Computed values

formula & space group & theory & calculated bandgap energy [eV] \\
\hline
KBaCuBr4 & P21/m, no. 11 & hybrid DFT (HSE06) & 3.96 \\
Sr2Gd2Ge2O & I4/mmm, no. 139 & hybrid DFT (HSE06) & 0.00 \\
CuIn2S3Cl & R-3m, no. 166 & hybrid DFT (HSE06) & 1.42 \\
Ca2VO3 & P-3m1, no. 164 & hybrid DFT (HSE06) & 3.13 \\
BaMnH2Cl8 & C2/m, no. 12 & hybrid DFT (HSE06) & 2.07 \\
LiTaF6 & R-3, no. 148 & GW (G0W0 from r2SCAN) & 11.31 \\
CsBiMgTe3 & P21/m & r2SCAN+rVV10 & 1.72 \\
Pb2AcUS6 & R3, no. 146 & r2SCAN+rVV10 & 1.43 \\